Within r2SCAN, Ag5V (space group P2/m, monoclinic) (pressurized to 6 GPa) is found to have a net magnetic moment of 0.00 μB/atom.

Within PBEsol, Sr2ScRuO6 (space group P-1) (on the lattice of Sr2LaRuO6) is found to have a net magnetic moment of 0.30 μB/atom.

PbTi3O (space group Pm-3m, cubic) (same cell size and shape as Ti3SnO) was studied in HSE06, where its net magnetic moment equals 0.88 μB/atom.

Within N12, MnAg2MgO4 (space group P2/m, monoclinic) (-2.25% biaxial (001) strain at constant perpendicular cell length) is found to have a net magnetic moment of 0.38 μB/atom.

MnCuBaTe3 (space group P21/m, monoclinic) was studied in HSE06, where its net magnetic moment equals 0.67 μB/atom.

Within PBEsol, Fe2MoGe (space group Ama2, orthorhombic) is found to have a net magnetic moment of 0.84 μB/atom.

MnSeTe (space group P3m1, trigonal) was studied in PBEsol, where its net magnetic moment equals 1.02 μB/atom.

CoNi3 (space group P-6m2) (+1.5% biaxial strain in the (0001) plane, other dimensions held) was studied in N12, where its net magnetic moment equals 0.83 μB/atom. In the lab, unstrained Co0.25Ni0.75 (alloy, fcc, Fm-3m) shows a saturation moment per atom of 0.876 μB (298 K).

Ni4EuSb2 (space group I4/mcm, tetragonal) was studied in PBEsol, where its net magnetic moment equals 0.99 μB/atom.

Within r2SCAN, Al3Co2Fe2Si (space group P4/mmm, tetragonal) (uniaxially strained by -1% along [001]) is found to have a net magnetic moment of 0.21 μB/atom.

Within LDA, Mg3Au4Co (space group I4/mmm, tetragonal) is found to have a net magnetic moment of 0.20 μB/atom.

Within rSCAN, Ag3V (space group P63/mmc, hexagonal) is found to have a net magnetic moment of 0.00 μB/atom.